Compound; Case; Theory; Remark; Gibbs energy barrier at 25 °C (largest rise from the reactants or any minimum reached first) [kJ/mol]
the aqueous cleavage of the Si-C bond of Si(OH)2F-CH3 (a cluster model of a low-k organosilicate) by acid hydrolysis with H3O⁺; 3 further explicit waters, etchant at 1 mol/L, an alternative to the lowest path found, direct path with no adduct; r²SCAN-D4/SMD//B3LYP-D4; "this method missed its lab check; probably too high, as the hydronium must stay beside the bond"; 179.7